We ran LAK on FrKCuAuTe2 (P3m1) (remark: doubtful: it includes the strain energy of another functional's geometry) and found that its heat of formation is -0.72 eV per atom.
When Fe4CoPt3 (P4/mmm) is calculated with GGA-PBEsol, the heat of formation is -0.14 eV per atom.
We ran RPA@r²SCAN on Sc2Ag (I4/mmm) and found that its heat of formation is -0.13 eV per atom.
We ran r²SCAN on Ni7Ge (P-6m2) (remark: doubtful) and found that its heat of formation is -0.07 eV per atom.
When Sc3SbSe2Te4 (Pm) is calculated with rSCAN (remark: doubtful: it includes the strain energy of another functional's geometry), the heat of formation is -1.23 eV per atom.
When In3BN4 (Imm2) is calculated with PET-OMat-S (machine-learned potential), the heat of formation is 0.17 eV per atom.
We ran SOGGA11 on Hg2Pb2SSe3 (P3m1) and found that its heat of formation is -0.30 eV per atom.
We ran HSE on MgBi2O6 (P-31m) and found that its heat of formation is -1.13 eV per atom.
When TiNbBi (P4/nmm) is calculated with GGA-PBEsol, the heat of formation is -0.06 eV per atom.
When YSc2P3 (I4/mmm) is calculated with GGA-PBEsol, the heat of formation is -1.55 eV per atom.
When W3Co3Pt2 (Pmm2) is calculated with GGA-PBEsol, the heat of formation is 0.09 eV per atom.
When Ge2MnTe4 (R-3m) is calculated with rev-vdW-DF2, the heat of formation is -0.12 eV per atom.